DFT results

r2SCAN gives MgGaBr3 [Pnma, no. 62] a net magnetic moment μ of 0.00 Bohr magnetons per atom. r2SCAN predicts that the (20-1) surface of Hf3ZrN2 [C2/m] has a surface energy σ of 2.25 J m⁻². r²SCAN+rVV10 gives the (11-22) face of MgAl3As3Te [P3m1, no. 156] a surface energy σ of 0.77 J m⁻². HSE06 gives GeSi8 [F-43m, no. 216] an enthalpy of formation of 0.01 eV/atom. r2SCAN predicts that the (310) face of Sr2Cu2Ga [Immm, no. 71] has a surface energy σ of 0.64 J m⁻². HSE06 predicts that PdHf18Sn5O48 [C2, no. 5] has a computed E_g of 3.54 eV. r2SCAN predicts that LiNiBi [P-62m, no. 189] has a shear modulus G of 24 GPa and a Young's modulus E of 64 GPa. r²SCAN+rVV10 predicts that KZn4Ga [P-6m2] has a mass density of 5.46 g/cm³, a cohesive energy E_c of 1.76 eV/atom and a density of states at the Fermi energy of 0.364 per eV per atom. r²SCAN+rVV10 predicts that the (0001) face of KLaTe2 [R-3m, no. 166] has a surface energy σ of 0.46 J m⁻². r2SCAN predicts that the (221) face of BaIrO2 [Cmcm, no. 63] has a surface energy σ of 0.85 J m⁻². rev-vdW-DF2 predicts that Co2ZnGa4Ge [P42/m, no. 84] has a V/N of 17.2 Å^3/atom. r2SCAN predicts that Ni3RhTe8 [R-3, no. 148] has a V/N of 22.6 Å^3/atom. r2SCAN gives TiNb4S4 [C2/m, no. 12] a mass density of 5.90 g/cm³, an energy above the lowest-energy combination of other phases of 24 meV/atom, a cohesive energy E_c of 5.81 eV/atom and a density of states at the Fermi energy of 0.41 per eV per atom. r2SCAN predicts that the (110) surface of GdAl [Pbcm] has a surface energy σ of 1.16 J m⁻². r²SCAN+U gives Ti22Ta2O49 [Pmm2, no. 25] an enthalpy of formation of -3.26 eV/atom. r²SCAN+rVV10 predicts that Cs3SeS4 [P-1] has a mass density of 3.72 g/cm³, an energy above the lowest-energy combination of other phases of 51 meV/atom and a cohesive energy E_c of 3.08 eV/atom. r²SCAN+rVV10 predicts that the (110) face of Sr2NiBON [P4/nmm, no. 129] (spin-unpolarized) has a work function Φ of 2.17 eV. a learned potential, on slabs that it relaxed and DFT didn't predicts that V3W [Fm-3m, no. 225] (face: (1 0 0)) has a ⟨γ⟩_Wulff (MLIP-relaxed slabs, not DFT-relaxed) of 3.26 J m⁻², a surface area share of the dominant form in the equilibrium morphology (slabs relaxed by ML potential, not DFT) of 46 %, an equilibrium crystal shape (ECS) flatness (slabs relaxed by ML potential, not DFT) of 1, an equilibrium crystal shape (ECS) elongation from MLFF-relaxed slabs without DFT relaxation of 1, an ECS sphericity from MLFF-relaxed slabs without DFT relaxation of 0.98 and an area fraction of {100} facets in the Wulff shape (MLIP-relaxed slabs, no DFT relaxation) of 4 %. r²SCAN+rVV10 predicts that a neutral S vacancy in Ca4Ge2S3 [P63/mmc] has a vacancy-induced change in total magnetic moment of 0.00 μB. HSE06 predicts that Cs2BeAlTiO4(AsO4) [Pc, no. 7] has an enthalpy of formation of -2.44 eV/atom. r2SCAN gives CsAgPaAsSe2 [Cmcm] a mass density of 6.43 g/cm³ and a cohesive energy E_c of 4.14 eV/atom. r²SCAN+rVV10 predicts that the (101) face of Li3TlTiSe4 [Pnma, no. 62] has a surface energy σ of 0.29 J m⁻². r2SCAN predicts that Sc17SnSe18S18 [P1, no. 1] has a computed E_g of 0.48 eV. r2SCAN gives PtAg [P-6m2] (face: (0 0 1)) a contribution of {0001} to the surface area of the equilibrium crystal shape (ECS) of 13 %. In experiments on CdSiAs2 (I-42d), the formation enthalpy is -74.5 kJ/mol, or -0.193 eV/atom. HSE06 gives chalcopyrite CdSiAs2 [I-42d, no. 122] an enthalpy of formation of -0.19 eV/atom. r²SCAN+rVV10 predicts that NaTlTa2O7 [Imma] has a bulk modulus B of 155 GPa. r²SCAN+rVV10 predicts that the (110) face of CdSiP2 [I-42d, no. 122] has a surface energy σ of 0.95 J m⁻². HSEsol predicts that Ba14Ag14Sb13N [P3, no. 143] has a mass density of 6.61 g/cm³ and an energy above the lowest-energy combination of other phases of 65 meV/atom. HSE06 gives LuPaZrO6 [C2/c, no. 15] a computed E_g^dir of 4.97 eV, a mass density of 9.03 g/cm³ and an energy above the lowest-energy combination of other phases of 24 meV/atom. HSE06 gives CuAl3P2Se2 [P-4m2, no. 115] a computed E_g^dir of 1.89 eV. r2SCAN predicts that TiNi14Si [Amm2, no. 38] has a bulk modulus B of 209 GPa. r2SCAN predicts that the (010) surface of K3ScAs2 [Ibam] has an ionisation energy of 2.00 eV.